First-principles data

[r2SCAN] Hf₃SnO₈ (P2): strongest IR peak position = 504 cm^-1, maximum IR mode intensity = 2059 km/mol, combined IR intensity of all vibrational modes = 12826 km/mol, wavenumber of the highest-lying longitudinal polar phonon = 774 cm^-1
[r2SCAN] Pb2Ti4O9F2 (C2/m): strongest IR peak position = 501 cm^-1, maximum IR mode intensity = 5406 km/mol, combined IR intensity of all vibrational modes = 29000 km/mol, wavenumber of the highest-lying longitudinal polar phonon = 942 cm^-1
[r2SCAN] ThCN (C2/m): strongest IR peak position = 384 cm^-1, maximum IR mode intensity = 1032 km/mol, combined IR intensity of all vibrational modes = 3783 km/mol, wavenumber of the highest-lying longitudinal polar phonon = 613 cm^-1
[r2SCAN] silver hexafluoroantimonate (Ia3̄): strongest IR peak position = 625 cm^-1, maximum IR mode intensity = 845 km/mol, combined IR intensity of all vibrational modes = 1421 km/mol, wavenumber of the highest-lying longitudinal polar phonon = 674 cm^-1